We ran DFT (LDA) on In2AlAs3 (space group Imm2, No. 44) (remark: doubtful: it includes the strain energy of another functional's geometry) and found that its enthalpy of formation is -0.29 eV atom⁻¹. When iron-site manganese (MnFe) in CrFe2AlC (space group P4/mmm, No. 123) (1 of 12 replaced) is calculated with hybrid DFT (HSE06), the electronic DOS in a window of about ±0.4 eV centered on the Fermi energy is 0.290 states/eV per atom, the DOS spin polarization near E_F is -10.82 %, the net spin magnetic moment per cell is 44.94 μ_B and the highest spin moment of any atom is 3.419 μ_B. We ran DFT (r2SCAN) on Nb substituting for Si in diamond cubic Si (space group Fd-3m) (1 in 32) and found that its net spin magnetic moment per cell is 1 μ_B and its highest spin moment of any atom is 0.626 μ_B. We ran MACE-MPA-0 (machine-learned potential) on phosphorus-site selenium (SeP) (site 1 of 6) in InAlP2 (space group Cm, No. 8) (1 of 18 replaced) and found that its ΔE_sub is -0.32 eV. When Cs2MnF2Cl4 (space group I4/mmm, No. 139) is calculated with r2SCAN+rVV10 (remark: doubtful), the hole eff. mass (directional harmonic avg.) is 1.831 mₑ. We ran DFT (r2SCAN) on a thin (11-20)-oriented layer of ScMoC2 (roughly 8 angstroms thick, using the ordered phase's crystallographic axes) and found that its electron work function is 3.64 eV. We ran HISS on the (11-20) face of Ta2Nb2CN (space group P3m1, No. 156) (9.3-Å-thick slab) and found that its electronic DOS in a window of about ±0.2 eV centered on the Fermi energy is 0.401 states/eV per atom. We ran hybrid DFT (HSE06) on niobium-site vanadium in a sheet of NbOBr2 (niobium oxydibromide) (1 of 8 replaced) and found that its electron affinity is 4.39 eV. We ran r2SCANh on Rb3CrO8 (space group I-42m, No. 121) and found that its calculated maximum bandgap in the neighbourhood of the Fermi energy is 3.514 eV, its calculated gap between the highest occupied and lowest unoccupied levels is 3.514 eV and its highest spin moment of any atom is 1.204 μ_B. We ran hybrid DFT (HSE06) on silicon-site titanium (TiSi) in hexagonal yttrium disilicide (1 of 24 replaced) and found that its electronic DOS in a window of about ±0.4 eV centered on the Fermi energy is 0.434 states/eV per atom. When the (001) face of CsTiTe2 (space group C2/c, No. 15) (5.9-Å-thick slab) is calculated with DFT-PBEsol, the highest spin moment of any atom is 0.849 μ_B. We ran hybrid DFT (HSE06) on PdTe2O5 (space group C2/c, No. 15) and found that its calculated maximum bandgap in the neighbourhood of the Fermi energy is 2.743 eV and its calculated gap between the highest occupied and lowest unoccupied levels is 2.743 eV. We ran DFT-PBEsol on the (11-20) surface of RuB (space group P-6m2) (9.9 Å film) and found that its surface energy γ is 3.41 J m-2. We ran DFT-PBEsol on a thin (111)-oriented layer of IrRh3 (about 11 Å thick, with platinum in place of the outermost iridium) and found that its mean nearest-neighbour distance is 2.648 Å, its thickness between the outermost atoms is 8.832 Å and its first-neighbor distance from a substitutional site to the film's host atoms is 2.682 Å. When gallium-site zinc (ZnGa) in In5GaP2As4 (space group P3m1, No. 156) (1 of 4 replaced) is calculated with DFT (r2SCAN), the lattice constant a is 4.212 Å, the lattice constant c is 20.75 Å, the mean distance between the dopant and its 4 nearest neighbours is 2.498 Å and the ΔV/V (per-atom volumes) is -0.239 %. When a neutral palladium-site vacancy (VPd) (9-fold site) in YScPd (space group P31m, No. 157) (27-atom simulation cell, with respect to the elemental phases) is calculated with r2SCAN+D3(BJ)-ATM, the energy of formation is 3.41 eV.